Computed values

[r2SCAN meta-GGA] amorphous Ga2O3, O atom (bonded to 3 Ga at 1.87 to 1.95 Å), defect-free, quenched sample 7 (remark: such values missed their lab check; a learned potential made the glass): oxygen-17 quadrupolar coupling C_Q = 5.43 MHz, EFG tensor asymmetry = 0.44
[LAK on r2SCAN geometries] amorphous In-Zn-O with In:Zn = 1:3, O atom (bonded to 1 In and 3 Zn; 3.79 Å from the defect) at two interstitial H from a split H2 (charge 0; as one H on metal and a hydroxyl; the metals nearest to either H are Zn at 1.6 Å, Zn at 2.3 Å, Zn at 2.4 Å, Zn at 2.4 Å and Zn at 2.6 Å) (remark: such values missed their lab check; a learned potential made the glass): oxygen-17 quadrupolar coupling C_Q = 0.75 MHz
[LAK on r2SCAN geometries] amorphous indium gallium zinc oxide with an atomic ratio of In:Ga:Zn = 1:4:1, O atom (bonded to 2 In and 1 Ga; 3.76 Å from the defect) at interstitial H (charge -1; as H on metal; nearest metals In at 1.8 Å, In at 3.0 Å, Ga at 3.1 Å, Ga at 3.2 Å and Ga at 3.2 Å) (remark: such values missed their lab check; a learned potential made the glass; usually not the lowest form at this charge; includes a lasting rearrangement of the glass): oxygen-17 quadrupolar coupling C_Q = 4.08 MHz
[r2SCAN meta-GGA] amorphous In-Ga-O with In:Ga = 1:5, O atom (bonded to 3 Ga; 3.85 Å from the defect) at an O vacancy (charge +2; the missing O was bonded to 3 Ga; nearest metals Ga at 1.9 Å, Ga at 1.9 Å, Ga at 2.0 Å, Ga at 3.5 Å and Ga at 3.6 Å) (remark: such values missed their lab check; a learned potential made the glass): oxygen-17 quadrupolar coupling C_Q = 4.80 MHz, EFG tensor asymmetry = 0.81
[r2SCAN meta-GGA] amorphous Ga-Zn oxide (Ga:Zn = 2:1), O atom (bonded to 2 Ga and 1 Zn; 3.85 Å from the defect) at an O vacancy (charge +2; the missing O was bonded to 2 Ga and 1 Zn; nearest metals Zn at 2.6 Å, Zn at 3.0 Å, Ga at 3.1 Å, Ga at 3.2 Å and Ga at 3.6 Å) (remark: such values missed their lab check; a learned potential made the glass): oxygen-17 quadrupolar coupling C_Q = 5.54 MHz, EFG tensor asymmetry = 0.30
[LAK on r2SCAN geometries] amorphous indium gallium zinc oxide with an atomic ratio of In:Ga:Zn = 2:3:1, O atom (bonded to 3 In and 1 Ga; 2.34 Å from the defect) at an O vacancy (charge 0; the missing O was bonded to 2 In and 1 Ga; nearest metals Ga at 1.5 Å, In at 2.4 Å, In at 2.5 Å, Zn at 2.9 Å and Ga at 2.9 Å) (remark: such values missed their lab check; a learned potential made the glass): oxygen-17 quadrupolar coupling C_Q = -3.32 MHz
[HSE06 on r2SCAN geometries] amorphous In-Ga-O with In:Ga = 1:2, O atom (bonded to 3 In and 1 Ga; 3.94 Å from the defect) at an O vacancy (charge +2; the missing O was bonded to 2 In and 1 Ga; nearest metals Ga at 2.1 Å, In at 2.2 Å, In at 2.4 Å, Ga at 2.9 Å and Ga at 3.4 Å) (remark: such values missed their lab check; a learned potential made the glass; the sign means little, as η is near 1): oxygen-17 quadrupolar coupling C_Q = 1.61 MHz
[r2SCAN meta-GGA] amorphous In-Zn-O with In:Zn = 2:1, O atom (bonded to 4 In at 2.11 to 2.26 Å), defect-free, melt-quenched sample 5 (remark: such values missed their lab check; a learned potential made the glass): oxygen-17 quadrupolar coupling C_Q = 1.45 MHz, EFG tensor asymmetry = 0.86
[LAK on r2SCAN geometries] amorphous indium gallium zinc oxide with an atomic ratio of In:Ga:Zn = 10:1:1, O atom (bonded to 3 In and 1 Ga; 2.80 Å from the defect) at an O vacancy (charge 0; the missing O was bonded to 3 In and 1 Ga; nearest metals Ga at 1.5 Å, In at 2.2 Å, In at 2.2 Å, In at 2.8 Å and In at 3.6 Å) (remark: such values missed their lab check; a learned potential made the glass; the structure isn't a minimum in HSE06; includes a lasting rearrangement of the glass): oxygen-17 quadrupolar coupling C_Q = 2.18 MHz
[r2SCAN meta-GGA] amorphous Ga-Zn-O with Ga:Zn = 5:1, O atom (bonded to 3 Ga at 1.81 to 1.92 Å), defect-free, melt-quenched sample 7 (remark: such values missed their lab check; a learned potential made the glass): oxygen-17 quadrupolar coupling C_Q = 4.81 MHz, EFG tensor asymmetry = 0.47
[LAK on r2SCAN geometries] a-InGaZnO4 (cooling rate 3 K/ps), O atom (bonded to 1 In, 1 Ga and 2 Zn; 2.73 Å from the defect) at an O vacancy (charge +2; the missing O was bonded to 2 In and 1 Ga; nearest metals In at 2.0 Å, Ga at 2.1 Å, Ga at 2.5 Å, In at 2.7 Å and Ga at 3.3 Å) (remark: such values missed their lab check; a learned potential made the glass): oxygen-17 quadrupolar coupling C_Q = 3.71 MHz
[r2SCAN meta-GGA] amorphous indium gallium zinc oxide with an atomic ratio of In:Ga:Zn = 3:2:1, O atom (bonded to 2 In, 1 Ga and 1 Zn; 3.41 Å from the defect) at interstitial H (charge +1; as a hydroxyl; nearest metals Ga at 2.4 Å, In at 2.6 Å, Ga at 2.7 Å, Ga at 3.1 Å and Ga at 3.2 Å) (remark: such values missed their lab check; a learned potential made the glass; includes a lasting rearrangement of the glass): oxygen-17 quadrupolar coupling C_Q = -0.75 MHz, EFG tensor asymmetry = 0.75
[LAK on r2SCAN geometries] amorphous indium gallium zinc oxide with an atomic ratio of In:Ga:Zn = 1:3:6, O atom (bonded to 1 In, 1 Ga and 1 Zn; 3.36 Å from the defect) at an O vacancy (charge +2; the missing O was bonded to 2 Ga and 1 Zn; nearest metals Ga at 1.6 Å, Ga at 2.0 Å, Zn at 2.4 Å, Ga at 3.3 Å and Zn at 3.3 Å) (remark: such values missed their lab check; a learned potential made the glass; includes a lasting rearrangement of the glass): oxygen-17 quadrupolar coupling C_Q = 3.71 MHz
[HSE06 on r2SCAN geometries] amorphous In-Ga-O with In:Ga = 2:1, O atom (of a hydroxyl; neighbours In at 2.16 Å (which has 5 O), In at 2.21 Å (6 O); H at 0.971 Å; 0.97 Å from the defect) at interstitial H (charge -1; as a hydroxyl; nearest metals In at 2.8 Å, In at 2.9 Å, Ga at 2.9 Å, In at 3.0 Å and In at 3.1 Å) (remark: such values missed their lab check; a learned potential made the glass; metals trap two of the electrons, and in HSE06 such forms are almost never as stable as charge +1; includes a lasting rearrangement of the glass; the sign means little, as η is near 1): oxygen-17 quadrupolar coupling C_Q = -6.17 MHz, EFG tensor asymmetry = 0.92
[LAK on r2SCAN geometries] amorphous Ga-Zn-O with Ga:Zn = 1:5, O atom (bonded to 3 Ga; 2.82 Å from the defect) at an O vacancy holding one H (charge +1; as H on metal; the missing O was bonded to 2 Ga and 1 Zn; nearest metals Ga at 1.7 Å, Zn at 2.0 Å, Ga at 2.9 Å, Zn at 3.1 Å and Ga at 3.4 Å) (remark: such values missed their lab check; a learned potential made the glass): oxygen-17 quadrupolar coupling C_Q = 5.32 MHz
[HSE06 on r2SCAN geometries] amorphous In-Zn-O with In:Zn = 5:1, O atom (bonded to 3 In; to 4 In without the defect; 2.92 Å from the defect) at an O vacancy (charge +2; the missing O was bonded to 3 In; nearest metals In at 2.3 Å, In at 2.5 Å, In at 3.2 Å, In at 3.6 Å and In at 3.7 Å) (remark: such values missed their lab check; a learned potential made the glass; includes a lasting rearrangement of the glass): oxygen-17 quadrupolar coupling C_Q = 4.14 MHz